{"compound": "adsorbed AlI₂ on Al/Co-terminated CoAl(110)", "method": "rev-vdW-DF2", "remark": "a bond is so stretched that an adsorbate may be little more than its pieces; some starts fell apart, so it may be short-lived", "shortest bond from adsorbate Al to surface Co [Å]": 2.23, "shortest bond from adsorbate Al to surface Al [Å]": 2.81, "shortest bond from adsorbate I to surface Co [Å]": 2.56, "shortest bond from adsorbate I to surface Al [Å]": 3.04, "Al-I bond length within the adsorbate [Å]": 2.49}
{"compound": "Co-doped polar orthorhombic Hf₀.₅Zr₀.₅O₂ (Pca2₁) with Co on 3.12% of cation sites and charge-compensating vacancies on 1.56% of O sites", "system": "fully relaxed at zero stress, one Zr₁₆Hf₁₅CoO₆₃ special quasirandom structure, uniform switching path that exchanges the polar and spacer layers", "method": "DFT-LDA", "remark": "not checked against measurements", "switching barrier [meV per formula unit]": 53.4, "energy of the reversed state relative to the start, with the dopants left in place [meV per formula unit]": 20.9, "spontaneous polarization (half the charge switched along c) [μC/cm²]": 53.5}
{"compound": "the gas-phase dissociation GeHFCl → GeFCl + H", "method": "CCSD(T)//ωB97X-D3(BJ)", "remark": "not checked against measurements", "bond dissociation energy at 0 K [eV]": 1.16}
{"compound": "HfO₄Zr", "space_group": "No. 7", "system": "interstitial oxygen neighboring interstitial oxygen, polar orthorhombic phase, Hf and Zr in alternate (001) planes, charge +1, spin 1/2, about C1 symmetry, nucleus: Zr with 7 O at 2.04 to 2.25 Å, 2.18 Å from the atom with the most spin", "method": "DD-PBE0 on HSE06 geometries", "remark": "this charge is never the stable one; the isotropic part is numerically unsure by about 3 MHz; the isotropic part lacks core polarization", "isotropic ⁹¹Zr hyperfine coupling a [MHz]": 1.84}